DFT results

AuCdSn2 (P-6m2, no. 187) (ordered P-6m2 structure with 75% unlike-atom pairs) was studied in r2SCAN+D3(BJ) (remark: doubtful: it includes the strain energy of another functional's geometry), where its E_rel (reference: P-6m2 ordering, 50% unlike pairs) equals -26.10 meV per atom.